Si dangling bond bonded to two O atoms and one Si atom near the interface between SiO₂ and Si(001) in model 2, 0.9 Å into the amorphous SiO2 from interface 1, total charge 0, reaction: Si-H → bare Si + H in a nearby bond / r2SCAN (remark: one path at one site in one model; the climb out of an intermediate well exceeds this barrier; more than one step, with one saddle converged; the same calculation in HSE06 missed its lab check) / back-reaction barrier, Eb,rev: 0.41 eV